First-principles data

| Compound | Symmetry | Case | Theory | Calculated energy band gap [eV] | measured |
|---|---|---|---|---|---|
| RbMg4P2As | P4/mmm | - | LDA | 1.0 | - |
| monoclinic Ga2S3 | Cc | -1.2% biaxial strain in the (001) plane | HSE06 | 3.0 | unstrained Ga2S3 (Cc): band gap 3.2 eV |
| Ge$_2$SiN$_4$ | Imma | (001)-plane biaxial strain: -2.25% | PBEsol | 2.2 | - |
| ZnZrIrNi | F-43m | on the lattice of MgZrIrNi | HSE06 | 0.0 | - |
| WMoRuCu | Pmm2 | - | SG4 | 0.0 | - |
| Li$_2$RhIn | F-43m | - | HISS | 0.0 | - |
| BaMgSn | P4/nmm | - | HSE06 | 0.0 | - |
| Au2HgGeTe4 | I-42m | - | HISS | 0.0 | - |
| KInSTe | Cc | on the lattice of AgInSTe | sX-LDA | 1.7 | - |
| PbGe$_3$Si$_8$ | P3m1 | - | HISS+SOC | 0.0 | - |
| GaBP$_2$ | P3m1 | (0001)-plane biaxial strain: -3% | HSE12s | 0.5 | - |
| SrHOI | P6$_3$mc | 1.5 GPa | HSE06 | 4.8 | - |